DFT results

aqueous [Ni(NO3)(OH)(H2O)4], octahedral, triplet, ligand bound by 1 O; ligand, in any protonation state: nitrate by ωB97M-V/SMD//B3LYP-D4 with no outer waters → HOMO energy -9.575 eV, LUMO energy level (E_LUMO, potentially a diffuse state) 0.606 eV, implicit-solvent free energy of solvation -156.1 kJ/mol, μ 7.39 D
atomic H adsorbed on diamond(111), with one H on each top C atom, coverage 1.14 per nm² by r²SCAN+rVV10 → deformation energy of the substrate 0.01 eV, interaction energy of the deformed adsorbate and surface -0.13 eV, dispersion component of the adsorption energy from the nonlocal correlation functional -0.04 eV, change in zero-point vibrational energy on adsorption 0.04 eV, highest harmonic wavenumber of the adsorbate 418 cm^-1
AuAl (P21/m), cell with β = 92° by PBEsol (remark: not checked against measurements) → E_f(Schottky) per formula unit, defects at infinite separation 1.82 eV, antisite defect pair formation energy in the dilute limit, without binding energy 1.93 eV, Au Frenkel pair formation energy for well-separated defects 2.56 eV, Al Frenkel pair formation energy for well-separated defects 2.88 eV
amorphous In-Ga-Zn oxide (In:Ga:Zn = 2:1:1), O atom (bonded to 2 In and 1 Zn; 3.14 Å from the defect) at an O vacancy (charge 0; the missing O was bonded to 2 Ga and 1 Zn; nearest metals Ga at 1.4 Å, Ga at 1.5 Å, Zn at 2.1 Å, Ga at 2.8 Å and Ga at 3.7 Å) by HSE06 on r²SCAN geometries (remark: such values missed their lab check; a learned potential made the glass) → ¹⁷O quadrupole coupling constant (C_Q) 4.80 MHz
w-Al0.67Sc0.33N:Gd with Gd at 16.7% of cation sites, stress-free, one quasi-random Al24Sc16Gd8N48 cell, single domain by PBEsol (remark: the same calculation in r2SCAN+rVV10 missed its lab check) → d33 45.4 pm/V, d31 -17.1 pm/V, d15 -3.1 pm/V, effective thin-film piezoelectric constant d33,f, clamped in plane, along c 18.30 pm/V
adsorbate-free Rh(111), F atom (in F5Mo; bonded to Mo) of the adsorbed product of the step MoF6 → MoF5* + F*, coverage 1.01 per nm² by r²SCAN ΔSCF on r²SCAN+rVV10 geometries (remark: its lab check passed, but had no case like this; the product may have lower forms) → BE(F 1s) relative to the Fermi edge with single-line experimental calibration 683.86 eV
(Zn, Si) co-doped layered hexagonal AlN with 4.17% Zn and 4.17% Si on the cation sites, layers held flat, stress-free, one quasi-random Al44Zn2Si2N48 cell by r²SCAN+rVV10 → Bader charge of Al (average) 2.53 e, Bader charge of Zn (average) 1.16 e, Bader charge of Si (average) 3.16 e, Bader charge of N (average) -2.50 e
oxidative addition reaction Rh(CH2CHCH2)(CO)2 + HI → RhH(CH2CHCH2)I(CO)2 in the gas phase by transition-state theory with Eckart tunneling on ωB97M-V//ωB97X-D3(BJ) (remark: this method missed its lab check on rates; part of the path wasn't followed, so the barrier may be higher; overstated, as the saddle lies below the reactants; may be far slower at low pressure) → log10 of the fraction of collisions leading to reaction at 100 °C (high-pressure limit) -4.8, log10 of the fraction of collisions leading to reaction at 200 °C (high-pressure limit) -4.7, log10 of the fraction of collisions leading to reaction at 300 °C (high-pressure limit) -4.6, log10 of the fraction of collisions leading to reaction at 400 °C (high-pressure limit) -4.6
AlCl3 on beta-Si3N4 (0001) having 6.0 OH/nm² plus 6.0 NH/nm², coverage 0.67 per nm², intact by ωB97M-V//r²SCAN+rVV10 (remark: not checked against measurements; counts from the monomer, though the vapour can be largely dimers; the surface is metastable, as it has a lower form; a bond of the surface opens) → adsorption energy, defined as E(adsorbate/surface) − E(surface) − E(free adsorbate) -2.25 eV
gaseous W(CO)(NH3), name: ammine(carbonyl)tungsten by ωB97M-V//ωB97X-D3(BJ) → E(cation, optimized) − E(cation, neutral geometry) -0.09 eV
amorphous oxide of In and Ga in the atomic ratio 1:1, O atom (bonded to 1 In and 2 Ga; 3.56 Å from the defect) at interstitial H (charge -1; as H on metal; nearest metals Ga at 1.7 Å, In at 2.0 Å, In at 2.7 Å, Ga at 3.0 Å and In at 3.6 Å) by LAK on r²SCAN geometries (remark: such values missed their lab check; a learned potential made the glass; usually not the lowest form at this charge) → ¹⁷O quadrupole coupling constant (C_Q) 5.11 MHz
CH2C(C)CH2 adsorbed on Mo(111) by rev-vdW-DF2 → total net Bader charge summed over the adsorbate atoms -1.54 e, change in work function due to adsorption of one adsorbate per 1.2 nm² -0.18 eV, highest harmonic vibrational frequency of the adsorbate 3105 cm^-1
4H-silicon carbide, H-P pair (H_{i}–P_{Si}), 4H polytype, charge 0, on the Si site with 4 C at 1.89 to 1.90 Å, atom: P with 1 H at 1.58 Å and 4 C at 1.84 to 1.98 Å, part of the defect by r²SCAN → ground-state Bader charge of P 2.11 e
amorphous SiO2 on β-Ga2O3(010), Si atom (bonded to 4 O at 1.60 to 1.62 Å; 6.4 Å into the amorphous SiO2 from the interface) in a stack by PBEsol ΔSCF on HSE06 geometries (remark: atoms' shifts narrowly missed their lab check; one small model of the interface; the frozen core made Si's shifts 12% too large in test molecules) → Si 2p XPS peak shift towards higher binding energy from the average position inside the amorphous SiO2 0.00 eV, initial-state Si 2p core-level shift with respect to the average line position inside the a-SiO2 -0.02 eV, final-state contribution to the Si 2p core-level shift relative to the mean line inside the amorphous SiO2 0.02 eV
In-Ga-Zn oxide (amorphous, 10:1:1 metal atomic ratio), 60 In atoms, defect-free, quenched sample 4 by LAK on r²SCAN geometries (remark: such values missed their lab check, which had only other elements; a learned potential made the glass) → ¹¹⁵In C_Q magnitude averaged over all sites 199 MHz, mean indium-115 quadrupolar coupling magnitude C_Q for the 28 atoms with 5 oxygen nearest neighbours 214 MHz, mean indium-115 quadrupolar coupling magnitude C_Q for the 29 atoms with 6 oxygen nearest neighbours 185 MHz
the reaction NH3* → NH2* + H* on Ru(0001) precovered with 2.0 CH2CHCHCH2 per nm², 1.02 nm² cell by rev-vdW-DF2 (remark: this method missed its lab check on clean surfaces' barriers) → forward barrier Ea,fwd, referenced to the adsorbed reactant 1.06 eV, Ea,rev (from separately adsorbed products) 1.44 eV, ΔΔE_TS (covered − clean, each vs. gas phase) 0.26 eV
the aqueous equilibrium [Ca(H2O)9]²⁺ + HPO4²⁻ ⇌ [Ca(HPO4)(H2O)7] + 2 H2O, ligand, in any protonation state: phosphate by PBE0-D3(BJ)/SMD//B3LYP-D4 with no outer waters (remark: the same calculation in ωB97M-V/SMD missed its lab check; the method's mean absolute error on like measurements is 8.8 log units) → log10 of the association constant at 25 °C 13.3
polar orthorhombic (Pca21) ZrO2 with Ca on 3.12% of the cation sites and compensating vacancies on 1.56% of the O sites, (111) film at +3% biaxial strain, one quasi-random Zr31CaO63 cell, uniform polarization reversal with oxygen crossing the cation planes, through Pbcm by LDA (remark: the same calculation in r2SCAN+rVV10 missed its lab check; real films switch at far lower fields) → intrinsic switching field from the maximum slope of the energy path, forward 16.4 MV/cm, backward-switching intrinsic Ec, from the steepest gradient of the energy–polarization path 16.1 MV/cm
bare Cu(111) vs. methylated a-SiO2 as a SiOCH model (2.8 nm⁻² Si-CH3, 1.4 nm⁻² OH), initial uptake of RuO4 after the inhibitor (dimethylamino)dimethyl(octyl)silane (100 Pa; a full layer wherever it stays), precursor at 10 Pa by transition-state theory on rev-vdW-DF2//r²SCAN+rVV10 (no better than guessing on published processes) (remark: this method missed its lab check on sticking probabilities; first steps on ideal surfaces, not a film's selectivity; one patch of a glass that a learned potential made; the slab may have a lower form; this approach missed its lab check on selectivity; uptake on Cu(111) may be too high; uptake on SiOCH may be too low) → log10 of the uptake rate ratio of Cu(111) to SiOCH at 150 °C 11.1, log10 of the uptake rate ratio of Cu(111) to SiOCH at 350 °C 10.6
bare (-111) surface of monoclinic ZrO2, Cl atom (bonded to Hf) of intact adsorbed HfCl4, coverage 0.75 per nm² by r²SCAN ΔSCF on r²SCAN+rVV10 geometries (remark: not checked against measurements; partly dissociated, with a bond stretched by over 18%) → Cl 2p3/2 binding energy shift relative to Cl bonded to Hf in gas-phase HfCl4 -2.53 eV, initial-state contribution to the Cl 2p3/2 core-level shift relative to Cl bonded to Hf in gas-phase HfCl4 -1.43 eV, final-state relaxation contribution to the Cl 2p3/2 chemical shift from chlorine bonded to hafnium in the free HfCl4 molecule -1.10 eV
structural model 3 of SiO2 on (001)-oriented Si, O atom (bonded to 2 Si at 1.62 to 1.63 Å with an angle of 148°; 3.0 Å from the defect's centre; 1.1 Å into the amorphous SiO2 from the interface) at a Si dangling bond (backed by three Si, a model of the Pb1 centre) with added F (charge 0; 0.2 Å into the Si from the interface) in a stack by HSE06 ΔSCF (remark: atoms' shifts narrowly missed their lab check; one small model of the interface) → ΔBE (O 1s, same atom, with defect minus without) -0.09 eV
lanthanum-doped wurtzite AlN (25% of cation sites) with dopants filling consecutive basal planes in turn, stress-free, Al36La12N48 cell by r²SCAN+rVV10 → calculated density 4.542 g/cc
InGaZnO4 (amorphous, low density, 5.53 g/cm³), O atom (bonded to 1 In, 1 Ga and 1 Zn; 3.14 Å from the defect) at an O vacancy holding one H (charge -1; as H on metal; the missing O was bonded to 2 In, 1 Ga and 1 Zn; nearest metals Zn at 1.9 Å, Ga at 2.0 Å, In at 2.6 Å, In at 2.8 Å and Ga at 3.2 Å) by r²SCAN (remark: not checked against measurements; a learned potential made the glass; metals trap two of the electrons, and in HSE06 such forms are almost never as stable as charge +1; without the cell's charged background, about 0.2 eV higher per unit of positive charge; with the core hole its sign may differ) → initial-state O 1s binding energy relative to the average for oxygen in the defect-free film 0.20 eV, initial-state contribution to the O 1s binding energy shift, referenced to the same atom with no defect present -0.04 eV
bare TiN(100) versus amorphous Si3N4 with 4.3 NH2 and 4.3 NH per nm², initial uptake of bis(ethylcyclopentadienyl)ruthenium after the inhibitor 1,3-dimethylimidazol-2-ylidene (100 Pa; a layer with a one-molecule gap in each cell wherever it stays), precursor at 10 Pa by transition-state theory on r²SCAN+rVV10 (no better than guessing on published processes) (remark: this method missed its lab check on sticking probabilities; first steps on ideal surfaces, not a film's selectivity; one patch of a glass that a learned potential made; the slab has a lower form; this approach missed its lab check on selectivity; uptake on Si3N4 is rough; uptake on TiN(100) is rough) → log10 of the uptake rate on TiN(100) over that on Si3N4 at 250 °C 7.2, log10 of the uptake rate on TiN(100) over that on Si3N4 at 350 °C 6.2
gas-phase reaction IrO3 → IrO2 + O by a collision-limit estimate on ωB97M-V//PBE0-D3(BJ) with Lindemann falloff (remark: not checked against measurements; spin-contaminated) → upper bound on the rate constant as log10(k/s⁻¹), 300 °C, 100 Pa N2 -22.1
shorted ferroelectric capacitor of (001)-oriented HfO2 (space group Pca2_1) with LaO-terminated LaNiO3(001) electrodes, 8 cation planes thick, cubic perovskite LaNiO3 strained to fit the film, abrupt single-domain model, polarization counted from cubic fluorite by PBEsol with a finer k-mesh on r²SCAN+rVV10 geometries (remark: the same calculation in r2SCAN+rVV10 missed its lab check; the electrode is strained by up to 6.6%; an electrode reconstructed; includes any change in the interface's bonding) → Φn(P away from electrode) − Φn(P toward electrode) 0.27 eV
EtCOOH adsorbed on amorphous SiO2 with 2.1 OSiMe3 and 2.1 OH per nm², coverage 0.69 per nm², intact by HSE06-D3//r²SCAN+rVV10 (remark: not checked against measurements; distant slab atoms move, so it may depend on the cell's size; one small patch, and a learned potential made the glass; the surface is metastable, as it has a lower form; at best metastable, as a reacted form is lower in r2SCAN+rVV10) → adsorption energy, defined as E(adsorbate/surface) − E(surface) − E(free adsorbate) -0.77 eV
gas-phase dissociative electron attachment e⁻ + SiCpF3 → SiF3⁻ + Cp by B2GP-PLYP-D3(BJ)//ωB97X-D3(BJ) (remark: not checked against measurements) → thermochemical threshold at 0 K 1.17 eV
Ce-alloyed polar Pca2₁ HfO2 with Ce on 6.25% of cation sites, (111) film at -1% biaxial strain, one quasi-random Hf30Ce2O64 cell, uniform polarization reversal with the polar and spacer layers swapping roles by PBEsol (remark: the same calculation in r2SCAN+rVV10 missed its lab check; another path to the same state is lower; real films switch at far lower fields) → intrinsic switching field from the maximum slope of the energy path, forward 13.5 MV/cm, backward-switching intrinsic Ec, from the steepest gradient of the energy–polarization path 13.5 MV/cm
the reaction CHC* → C2* + H* on Al/Co-terminated CoAl(110) by rev-vdW-DF2 → TS C···H distance (bond cleavage) 1.62 Å, ν‡ (magnitude of the imaginary frequency, fixed slab) 821 cm^-1, Bader charge on the adsorbate in the transition state (net) -1.61 e, zero-point vibrational energy correction to the forward reaction barrier -0.14 eV
Al in place of one Rh atom 2.3 Å below the Al/Rh-terminated RhAl(110) surface by rev-vdW-DF2 (remark: this method missed its lab check on pure metals; reference state: run without spin, though it may be magnetic) → solute segregation energy (zero at the corresponding site 4.3 Å deep, negative where this site is more stable) -0.82 eV
the gas-phase reaction MoCl5(CO) → MoCl5 + CO by ωB97M-V//PBE0-D3(BJ) (remark: this method missed its lab check) → bond-breaking enthalpy at 298 K 24.0 kJ/mol, ΔGr at 298 K and 1 bar -20 kJ/mol, ΔGr at 500 K and 1 bar -50 kJ/mol, ΔGr at 700 K and 1 bar -81 kJ/mol